Task: estimate the r2SCAN+rVV10 result for intermetallic CaSn2Bi (space group No. 123).
Answer: electrons per atom (filled shells, Bi 6p) 3.5 and band centre from the Fermi level (filled shells, Bi 6p) -2.82 eV

Q: What does DFT (r2SCAN) give for intermetallic La2ScPt3Sn4 (space group No. 115)?
A: The electrons per atom (filled shells, Pt 5d) is 9.0, the band centre from the Fermi level (filled shells, Pt 5d) is -3.51 eV, the electrons per atom (filled shells, Sn 5s) is 1.4, the band centre from the Fermi level (filled shells, Sn 5s) is -7.81 eV, the electrons per atom (filled shells, Sn 5p) is 2.9 and the band centre from the Fermi level (filled shells, Sn 5p) is -3.01 eV.

Q: What does DFT (r2SCAN) give for YNiPdSi2 (space group I-4m2)?
A: The electrons per atom (filled shells, Y 4d) is 2.2, the band centre from the Fermi level (filled shells, Y 4d) is -2.74 eV, the electrons per atom (filled shells, Ni 3d) is 8.9, the band centre from the Fermi level (filled shells, Ni 3d) is -2.03 eV, the electrons per atom (filled shells, Pd 4d) is 9.2 and the band centre from the Fermi level (filled shells, Pd 4d) is -4.32 eV.

Task: estimate the DFT (r2SCAN) result for intermetallic Sr3Pd7In2 (space group No. 166).
Answer: electrons per atom (filled shells, Pd 4d) 9.5, band centre from the Fermi level (filled shells, Pd 4d) -2.76 eV, electrons per atom (filled shells, In 5s) 1.2, band centre from the Fermi level (filled shells, In 5s) -6.02 eV, electrons per atom (filled shells, In 5p) 2.2 and band centre from the Fermi level (filled shells, In 5p) -3.21 eV

Q: What does r2SCAN+rVV10 give for NaGaBr3 (sodium gallium bromide) (space group No. 11)?
A: The electrons per atom (filled shells, Ga 4s) is 1.1, the band centre from the valence band top (filled shells, Ga 4s) is -5.85 eV, the electrons per atom (filled shells, Ga 4p) is 1.7, the electrons per atom (filled shells, Br 4p) is 5.4 and the band centre from the valence band top (filled shells, Br 4p) is -1.72 eV.

Task: estimate the DFT (r2SCAN) result for Ba3Pt2O7 (barium platinum oxide) (space group No. 9).
Answer: electrons per atom (filled shells, Ba 5p) 5.9, band centre from the Fermi level (filled shells, Ba 5p) -11.62 eV, electrons per atom (filled shells, Pt 5d) 7.7, band centre from the Fermi level (filled shells, Pt 5d) -3.95 eV, electrons per atom (filled shells, O 2p) 5.0 and band centre from the Fermi level (filled shells, O 2p) -3.13 eV

Task: estimate the DFT (r2SCAN) result for Sr7Nb6O21 (space group R-3).
Answer: electrons per atom (filled shells, Nb 4d) 2.7, band centre from the Fermi level (filled shells, Nb 4d) -6.40 eV, electrons per atom (filled shells, O 2p) 5.0 and band centre from the Fermi level (filled shells, O 2p) -5.30 eV

Task: estimate the DFT (r2SCAN) result for MnRu5Si4 (space group P4/mmm).
Answer: electrons per atom (filled shells, Mn 3d) 5.5, band centre from the Fermi level (filled shells, Mn 3d) -2.86 eV, electrons per atom (filled shells, Ru 4d) 7.6, band centre from the Fermi level (filled shells, Ru 4d) -3.11 eV, electrons per atom (filled shells, Si 3p) 2.6 and band centre from the Fermi level (filled shells, Si 3p) -5.18 eV